Task: estimate the transition-state theory on rev-vdW-DF2//r2SCAN+rVV10 result for the reaction C3H9Si* + H2O → C3H10OSi + H* at a full inhibitor layer of (dimethylamino)trimethylsilane (bound by SiMe3(NMe2) + H* → SiC3H9* + C2H7N; 0.7 per nm²) on methylated amorphous SiO2 (a model of SiOCH), with 2.8 Si-CH3 and 1.4 OH per nm² (1.45 nm² cell, gas at 10 Pa) (remark: r2SCAN+rVV10 missed its lab check on layers' densities and losses; one patch of a glass that a learned potential made; the slab may have a lower form).
Answer: log10 of the net turnover frequency in s⁻¹ at 150 °C, neglecting competing reactions -13.5, log10 of the net turnover frequency in s⁻¹ at 250 °C, neglecting competing reactions -10.9, log10 of the net turnover frequency in s⁻¹ at 350 °C, neglecting competing reactions -9.2 and log10 of the net turnover frequency in s⁻¹ at 450 °C, neglecting competing reactions -7.9

Task: estimate the transition-state theory on rev-vdW-DF2//r2SCAN+rVV10 result for the reaction Hf(NMe2)4 → C8H23HfN4* + H* (by C-H scission; Hf(NMe2)4 = tetrakis(dimethylamido)hafnium) at a full inhibitor layer of diethyl sulfide (bound by Et2S → C2H5S* + C2H5*; 2.5 per nm²) on pristine Ru(0001) (1.57 nm² cell, gas at 10 Pa) (remark: not checked against measurements; assumes that the H is carried off; the inhibitors move aside, over an unknown barrier; with estimated vibrations).
Answer: log10 of the net turnover frequency in s⁻¹ at 150 °C, neglecting competing reactions -11.5, log10 of the net turnover frequency in s⁻¹ at 250 °C, neglecting competing reactions -10.6 and log10 of the net turnover frequency in s⁻¹ at 350 °C, neglecting competing reactions -9.9

Task: estimate the transition-state theory on optB88-vdW//r2SCAN+rVV10 result for the reaction BuSH → SBu* + H* (by S-H scission; BuSH = butanethiol) on pristine Cu(111) (0.88 nm² cell, gas at 10 Pa) (remark: r2SCAN+rVV10 missed its lab check on sticking probabilities; assumes that the H is carried off).
Answer: log10 of the net turnover frequency in s⁻¹ at 150 °C, neglecting competing reactions 4.4, log10 of the net turnover frequency in s⁻¹ at 250 °C, neglecting competing reactions 4.2, log10 of the net turnover frequency in s⁻¹ at 350 °C, neglecting competing reactions 3.8 and log10 of the net turnover frequency in s⁻¹ at 450 °C, neglecting competing reactions 3.4

Task: estimate the transition-state theory on HSE06-D3(BJ)//r2SCAN+rVV10 result for the reaction [C5H7O2]* + Mo(cht)(CO)3 → [C5H7O2]Mo(cht)(CO)2* + CO (Mo(cht)(CO)3 = tricarbonyl(cycloheptatriene)molybdenum) at a full inhibitor layer of acetylacetone (enol) (bound by Hacac + NH2* → C5H7O2* + NH3; 3.4 per nm²), less one molecule per cell, on amorphous Si3N4 with surface densities of 4.3 NH2 and 4.3 NH per nm² (1.16 nm² cell, gas at 10 Pa) (remark: not checked against measurements; an unconfirmed saddle; its edge-sharing tetrahedra may be unusually reactive; one patch of a glass that a learned potential made; the slab has a lower form; with estimated vibrations).
Answer: log10 of the net turnover frequency in s⁻¹ at 150 °C, neglecting competing reactions -11.9, log10 of the net turnover frequency in s⁻¹ at 250 °C, neglecting competing reactions -9.8 and log10 of the net turnover frequency in s⁻¹ at 350 °C, neglecting competing reactions -8.3

Q: What does transition-state theory on optB88-vdW//r2SCAN+rVV10 give for the reaction MoCl5 → MoCl4* + Cl* at a full inhibitor layer of 1-hexene (bound by BuCHCH2 → C6H11* + ½ H2; 0.7 per nm²) on pristine Mo(110) (1.54 nm² cell, gas at 10 Pa) (remark: not checked against measurements; an upper limit; other bonds change too; with estimated vibrations)?
A: The log10 of the net turnover frequency in s⁻¹ at 250 °C, neglecting competing reactions is 4.1, the log10 of the net turnover frequency in s⁻¹ at 400 °C, neglecting competing reactions is 4.1 and the log10 of the net turnover frequency in s⁻¹ at 550 °C, neglecting competing reactions is 4.0.

Q: What does transition-state theory on optB88-vdW//r2SCAN+rVV10 give for the reaction [C5H4N]* + Ru(EtCp)2 → EtCp* + [C5H4N]Ru(EtCp)* (Ru(EtCp)2 = bis(ethylcyclopentadienyl)ruthenium) at a full inhibitor layer of pyridine (bound by pyridine → C5H4N* + ½ H2; 4.5 per nm²), less one molecule per cell, on clean TiN(100) surface (1.78 nm² cell, gas at 10 Pa) (remark: not checked against measurements; a structure isn't fully relaxed; from a constrained structure, not a true saddle; its electronic state is in doubt; the final products' energy is unknown; with estimated vibrations)?
A: The log10 of the net turnover frequency in s⁻¹ at 150 °C, neglecting competing reactions is -61.3, the log10 of the net turnover frequency in s⁻¹ at 250 °C, neglecting competing reactions is -49.8 and the log10 of the net turnover frequency in s⁻¹ at 350 °C, neglecting competing reactions is -41.9.

Q: What does transition-state theory on r2SCAN+rVV10 give for the reaction Hf(MeCp)2Me(OMe) → C14H19HfO* + H* (by C-H scission; Hf(MeCp)2Me(OMe) = methoxo(methyl)bis(methylcyclopentadienyl)hafnium) at a full inhibitor layer of ethanol (bound by EtOH → C2H5O* + ½ H2; 6.7 per nm²) on pristine W(110) (1.48 nm² cell, gas at 10 Pa) (remark: not checked against measurements; a product has no bond to the surface, and might desorb; an unconfirmed saddle; assumes that the H is carried off; its electronic state is in doubt; the inhibitors move aside, over an unknown barrier; with estimated vibrations)?
A: The log10 of the net turnover frequency in s⁻¹ at 150 °C, neglecting competing reactions is -26.2, the log10 of the net turnover frequency in s⁻¹ at 250 °C, neglecting competing reactions is -22.1 and the log10 of the net turnover frequency in s⁻¹ at 350 °C, neglecting competing reactions is -19.2.

Q: What does transition-state theory on optB88-vdW//r2SCAN+rVV10 give for the reaction O-H* + MoCl5 → O-MoCl4* + HCl at a full inhibitor layer of aniline (bound by aniline + OH* → C6H6N* + H2O; 4.2 per nm²) on amorphous HfO2 with 6.7 OH per nm² (1.19 nm² cell, gas at 10 Pa) (remark: not checked against measurements; one patch of a glass that a learned potential made; the adsorbed precursor is ionized, so this holds only at about one per cell; with estimated vibrations)?
A: The log10 of the net turnover frequency in s⁻¹ at 250 °C, neglecting competing reactions is -19.0, the log10 of the net turnover frequency in s⁻¹ at 400 °C, neglecting competing reactions is -15.2 and the log10 of the net turnover frequency in s⁻¹ at 550 °C, neglecting competing reactions is -12.8.

Q: What does transition-state theory on r2SCAN+rVV10 give for the reaction [C6H4N3]* + MoO2Cl2 → Cl* + [C6H4N3]MoO2Cl at a full inhibitor layer of benzotriazole (bound by benzotriazole + OH* → C6H4N3* + H2O; 3.6 per nm²), less one molecule per cell, on amorphous Al2O3 surface bearing 7.2 OH groups per nm² (1.11 nm² cell, gas at 10 Pa) (remark: not checked against measurements; from a constrained structure, not a true saddle; one patch of a glass that a learned potential made; the slab has a lower form; with estimated vibrations)?
A: The log10 of the net turnover frequency in s⁻¹ at 250 °C, neglecting competing reactions is -6.7, the log10 of the net turnover frequency in s⁻¹ at 400 °C, neglecting competing reactions is -5.5 and the log10 of the net turnover frequency in s⁻¹ at 550 °C, neglecting competing reactions is -4.7.

Q: What does transition-state theory on optB88-vdW//r2SCAN+rVV10 give for the reaction MoCl5 → MoCl4* + Cl* at a full inhibitor layer of butylphosphonic acid (bound by BuPO3H2 + OH* → PC4H10O3* + H2O; 4.5 per nm²), less one molecule per cell, on hydroxylated m-ZrO2(-111) surface (4.5 bridging OH/nm²) (1.33 nm² cell, gas at 10 Pa) (remark: not checked against measurements; a product has no bond to the surface, and might desorb; a surface atom is drawn up, over an unknown barrier; an unconfirmed saddle; the reference layer relaxed to a lower form; with estimated vibrations)?
A: The log10 of the net turnover frequency in s⁻¹ at 250 °C, neglecting competing reactions is -9.4, the log10 of the net turnover frequency in s⁻¹ at 400 °C, neglecting competing reactions is -7.4 and the log10 of the net turnover frequency in s⁻¹ at 550 °C, neglecting competing reactions is -6.1.